Computed values

Calculations on Pt2Se10Sn2Ti (P3m1) ([1-100] axis strained uniaxially by +2.4%) with vdW-DF2 (remark: doubtful: the cells may differ in a second way, such as a distortion that only some of them made, so their differences needn't come from the stated change) yield a strain energy per atom of 2.488 meV/atom and a uniaxial stress σ (positive in tension) of 1.677 GPa.
With GFN1-xTB (tight binding), we obtain for As2Ga2InP (P3m1) (biaxial ε∥ = -3%, (0001) plane) a strain energy per atom of 17.25 meV/atom and a ⟨σ∥⟩ (tension positive) of -3.978 GPa.
Calculations on Cs2H6Si (Fm-3m) ([001] axis strained uniaxially by -1%) with GAM yield a strain energy per atom of 0.175 meV/atom and a uniaxial stress σ (positive in tension) of -0.216 GPa.
With N12, we obtain for Br3CsPb (Cmcm) ([100] axis strained uniaxially by +1%) a strain energy per atom of 0.171 meV/atom and a uniaxial stress σ (positive in tension) of 0.213 GPa.
With DFT-PBEsol, we obtain for Ag2Cl6KP (R3) (biaxial ε∥ = +2%, (0001) plane) a strain energy per atom of 1.259 meV/atom and a ⟨σ∥⟩ (tension positive) of 0.354 GPa.
Calculations on Ag3Co3Mo2 (Amm2) (uniaxially strained by +3% along [010], zero transverse strain) with EAM (force field) yield a strain energy per atom of 7.850 meV/atom and a uniaxial stress σ (positive in tension) of 5.363 GPa.
Calculations on CaSnO3 (R-3) (-1.5% biaxial strain in the (0001) plane) with DFT-PBEsol yield a strain energy per atom of 5.871 meV/atom and a ⟨σ∥⟩ (tension positive) of -4.491 GPa.
With r²SCAN+D3(BJ), we obtain for AlGa7S3Se5 (P3m1) (biaxial ε∥ = +1.5%, (0001) plane) a strain energy per atom of 4.033 meV/atom and a ⟨σ∥⟩ (tension positive) of 1.886 GPa.
With PET-OMat-S (machine-learned potential), we obtain for Pt3S3Se2Te (Cm) (biaxial ε∥ = +0.8%, (001) plane) (remark: doubtful: it relaxed to a cell whose proportions differ from the given one's by over 8%) a strain energy per atom of 0.604 meV/atom and a ⟨σ∥⟩ (tension positive) of 0.559 GPa.
Calculations on AlAs7Ga2In4 (C2) (biaxial ε∥ = -1.6%, (001) plane) with DFT-r2SCAN yield a strain energy per atom of 4.935 meV/atom and a ⟨σ∥⟩ (tension positive) of -1.905 GPa.
With DFT-r2SCAN, we obtain for Cd3MgSe4 (C2/m) (uniaxially strained by +3% along [100], zero transverse strain) a strain energy per atom of 6.534 meV/atom and a uniaxial stress σ (positive in tension) of 3.292 GPa.
Calculations on wurtzite InSb ([0001] axis strained uniaxially by +1.2%) with SCAN yield a strain energy per atom of 1.241 meV/atom and a uniaxial stress σ (positive in tension) of 1.101 GPa.